Calculated properties

| Compound | Space group | System | Functional | Seebeck coefficient at 300 K (doping 1e+18 per cm³) [μV/K] | Seebeck coefficient at 300 K (doping 1e+19 per cm³) [μV/K] | Seebeck coefficient at 300 K (doping 1e+20 per cm³) [μV/K] | Seebeck coefficient at 300 K (doping 1e+21 per cm³) [μV/K] |
|---|---|---|---|---|---|---|---|
| 2H-Si | - | conduction electrons | HSE06 + spin-orbit coupling | -499 | -303 | -129 | -54 |
| VIn3O7 | Cmcm | holes | r2SCAN + spin-orbit coupling | 648 | 451 | 269 | 140 |